First-principles data

C13H16N2O6S [P1, no. 1] by r2SCAN+rVV10 → formation enthalpy -0.27 eV/atom
Ba2PaAmO6 [R-3m, no. 166] by r2SCAN meta-GGA → formation enthalpy -3.39 eV/atom
SrScAu [P4/nmm, no. 129] by r2SCAN meta-GGA → formation enthalpy -0.59 eV/atom
La4GeSe2S [Imma, no. 74] by r2SCAN+rVV10 → formation enthalpy -2.05 eV/atom
La2WN3 [Immm, no. 71] by r2SCAN meta-GGA → formation enthalpy -1.30 eV/atom
NaCaAcBr6 [P-31c] by r2SCAN+rVV10 → formation enthalpy -2.15 eV/atom
Fr2NaNpCl6 [Fm-3m, no. 225] by r2SCAN+U → formation enthalpy -2.32 eV/atom
Ti5Nb2Co2Zn [P4/mbm, no. 127] by r2SCAN meta-GGA → formation enthalpy -0.11 eV/atom
TiCu5 [Cmmm, no. 65] by r2SCAN meta-GGA → formation enthalpy 0.02 eV/atom
MnFe6Co5 [Cmmm, no. 65] by r2SCAN meta-GGA → formation enthalpy -0.14 eV/atom
SbP2O7 [P21/c] by r2SCAN meta-GGA → formation enthalpy -1.98 eV/atom
LaAcMgO4 [Cmcm, no. 63] by r2SCAN meta-GGA → formation enthalpy -3.42 eV/atom
LiNiScF6 [P42nm, no. 102] by r2SCAN+U → formation enthalpy -3.37 eV/atom
NaCdAcBr6 [P-31c, no. 163] by r2SCAN+rVV10 → formation enthalpy -1.72 eV/atom
Rb2CuCl2F2 [I4/mmm, no. 139] by r2SCAN+U → formation enthalpy -2.05 eV/atom
CuAu-type LiBi by r2SCAN meta-GGA → formation enthalpy -0.41 eV/atom
Hf3Au2Ga4 [C2/m, no. 12] by r2SCAN meta-GGA → formation enthalpy -0.50 eV/atom
Cu2HfTe2S [C2/m] by r2SCAN meta-GGA → formation enthalpy -0.72 eV/atom
disilver dichromate [P-1, no. 2] by r2SCAN meta-GGA → formation enthalpy -1.38 eV/atom [measured: formation enthalpy -1218 kJ/mol, or -1.148 eV/atom (298 K)]
ordered NbW0.75Mo0.25 [Pmmm, no. 47] by r2SCAN meta-GGA → formation enthalpy -0.06 eV/atom
Ba2Y2Ge4O13 [C2/c, no. 15] by r2SCAN meta-GGA → formation enthalpy -2.70 eV/atom
MoRh5In4 [P4/mmm, no. 123] by r2SCAN meta-GGA → formation enthalpy -0.39 eV/atom
La2Mg4CuAg [Amm2, no. 38] by r2SCAN meta-GGA → formation enthalpy -0.20 eV/atom
Ti5CO2N2 [R-3m, no. 166] by r2SCAN meta-GGA → formation enthalpy -2.08 eV/atom
La4SnPSe2 [P2/m, no. 10] by r2SCAN+rVV10 → formation enthalpy -1.83 eV/atom
Ce5Y2O13 [R3m, no. 160] by r2SCAN meta-GGA → formation enthalpy -3.71 eV/atom
Cs2CuSbCl6 [Fm-3m, no. 225] by r2SCAN+rVV10 → formation enthalpy -1.56 eV/atom
C12H12Br4O2 [C2/c, no. 15] by r2SCAN+rVV10 → formation enthalpy -0.12 eV/atom
C6H6IKO4S [P21/c] by r2SCAN+rVV10 → formation enthalpy -0.58 eV/atom
TaMoSi [P-62m, no. 189] by r2SCAN meta-GGA → formation enthalpy -0.57 eV/atom
C13H12ClN3O3 [Cc] by r2SCAN+rVV10 → formation enthalpy -0.21 eV/atom
ordered Mg0.5Zn0.5Al2 [Pmmm, no. 47] by r2SCAN meta-GGA → formation enthalpy 0.04 eV/atom